Compound, Theory, Remark, Valence band lineup (film measured from the substrate) [eV], Conduction band lineup (film measured from the substrate) [eV], measured
CaGeN2 (110) grown on CaMoO4 (001), r2SCAN+rVV10 with HSE06 band edges, -, 1.89, 1.08, -
NaCl (100) grown on CaZn2As2 (10-11), r2SCAN+rVV10 with HSE06 band edges, -, -4.56, 0.911, -
Cu3TaS4 (110) grown on SbI3 (01-12), r2SCAN+rVV10 with HSE06 band edges, -, 0.728, 1.39, -
F-43m CdTe(100) on C2/m CuNbO3(110), r2SCAN+rVV10 with HSE06 band edges, -, 1.17, 0.217, -
"ZnSe (110) grown on NaHoS2 (10-14), fit 2", r2SCAN+rVV10 with HSE06 band edges, 4f levels left out, 0.717, -0.0521, -
SrO (100) grown on CdP2 (100), r2SCAN+rVV10 with HSE06 band edges, -, -1.86, 0.801, -
"BaF2 (111) grown on YOF (01-12), fit 2", r2SCAN+rVV10 with HSE06 band edges, -, -2.00, 0.176, -
"ZnF2 (100) grown on AuI (001), fit 2", r2SCAN+rVV10 with HSE06 band edges, -, -5.18, -1.12, -
CaMoO4 (001) grown on monoclinic HfZrO4 (001) [ferroelectric hafnia (100)], r2SCAN+rVV10 with HSE06 band edges, -, -0.618, -1.52, -
Fm-3m YN(100) on I4/mcm Ba3SiO5(001), r2SCAN+rVV10 with HSE06 band edges, -, 0.490, -3.38, -
P2O5 (100) grown on AlSb (110), r2SCAN+rVV10 with HSE06 band edges, -, -6.29, -0.239, -
KLaO2 (10-14) grown on TaON (100), r2SCAN+rVV10 with HSE06 band edges, -, 0.599, 2.65, -
"F-43m ZnTe(100) on Fm-3m PbSe(100), fit 2", r2SCAN+rVV10 with HSE06 band edges, -, 0.0217, 1.74, -
GaF3 (10-14) grown on AlAs (110), r2SCAN+rVV10 with HSE06 band edges, -, -5.97, -0.187, -
WSe2 (0001) grown on As2Se3 (010), r2SCAN+rVV10 with HSE06 band edges, -, 0.491, -0.0583, -
SiC (110) (F-43m) grown on ferroelectric orthorhombic ZrO2 (110), r2SCAN+rVV10 with HSE06 band edges, -, 2.45, -0.829, "the interface of SiC with ZrO2: conduction band offset = 1.6 eV (ZrO2's edge is the higher, film, SiC is 4H polytype)"
CdF2 (110) grown on Ca3WO6 (001), r2SCAN+rVV10 with HSE06 band edges, -, -2.36, -1.76, -
BeSe (110) grown on ZnRh2O4 (110), r2SCAN+rVV10 with HSE06 band edges, -, 0.799, 1.20, -
LaBO3 (101) grown on CdP2 (010), r2SCAN+rVV10 with HSE06 band edges, -, -3.36, 1.26, -
Fm-3m CaO(100) on R-3m RbYS2(0001), r2SCAN+rVV10 with HSE06 band edges, -, -2.69, -0.599, -
BiOCl (001) grown on Sb2S3 (100), r2SCAN+rVV10 with HSE06 band edges, -, -2.48, -0.900, -
InGaAs2 (100) [zincblende (110)] grown on Ba4Ta2O9 (10-10), r2SCAN+rVV10 with HSE06 band edges, -, 1.69, -3.35, -
ZnO (11-20) grown on AlAs (110), r2SCAN+rVV10 with HSE06 band edges, -, -1.81, -1.27, -
ZnSe (110) grown on CeO2 (110), r2SCAN+rVV10 with HSE06 band edges, -, 2.26, 1.13, -
cubic ZrO2 (110) grown on Mg3BN3 (10-10), r2SCAN+rVV10 with HSE06 band edges, -, -1.85, 0.564, -
Ia-3 In2O3(110) on I-43d Bi4Ge3O12(110), r2SCAN+rVV10 with HSE06 band edges, -, -0.782, -2.76, -
Fd-3m Ge(111) on P-3m1 BaMg2Sb2(0001), r2SCAN+rVV10 with HSE06 band edges, -, 0.237, -0.258, -
"SrF2 (110) grown on KPrS2 (10-14), fit 2", r2SCAN+rVV10 with HSE06 band edges, 4f levels left out, -4.21, 1.79, -
MgI2 (0001) grown on Li2PdO2 (001), r2SCAN+rVV10 with HSE06 band edges, -, -1.53, -0.638, -
KF (100) grown on Bi2MoO6 (100), r2SCAN+rVV10 with HSE06 band edges, -, -2.25, 3.11, -
Fm-3m LiCl(100) on I4/mmm Ca2ZnN2(001), r2SCAN+rVV10 with HSE06 band edges, -, -2.78, 3.51, -
"cubic CuI (111)B grown on B (10-11), fit 2", r2SCAN+rVV10 with HSE06 band edges, -, -0.321, 0.182, -